r2SCAN+rVV10 predicts that BaTa2Se6 in P-31m, trigonal has a me* in the ab plane of 1.4 m_0 and a me* along c of 3.6 m_0.

r2SCAN+U gives K4LaNp3O12 in C2/m, monoclinic a volume per atom of 16.2 Å³ per atom.

r²SCAN gives KYBeF6 in P21/m, monoclinic an incompressibility K of 48.6 GPa.

HSE predicts that C5H2S4 in P212121 has a theoretical direct gap Eg^dir of 2.82 eV and a theoretical SOC-corrected band gap of 2.45 eV.

r²SCAN predicts that YPt3P in P4mm has an electronic density of states at the Fermi level N(EF) of 0.40 per eV per atom.

r²SCAN gives Mg3Pt2Au in P4/mmm, tetragonal an interband contribution to ε2 at 0.5 eV of 117, an interband contribution to ε2 at 0.75 eV of 53, an interband contribution to ε2 at 1 eV of 34, an interband contribution to ε2 at 1.25 eV of 21, an interband contribution to ε2 at 1.5 eV of 17 and an interband contribution to ε2 at 2 eV of 14.

r²SCAN gives Ca2SnSbN in P4/mmm, tetragonal a magnitude of the N quadrupole coupling constant of 3.37 MHz and a frequency of the uppermost N NQR line of 2.53 MHz.

r²SCAN gives Y2ScAl6 in P6/mmm, hexagonal a C_abs/V of a small sphere in water (400–700 nm) of 12 μm²/μm³ and a C_abs/V of a small sphere in water (700–1350 nm) of 5.1 μm²/μm³.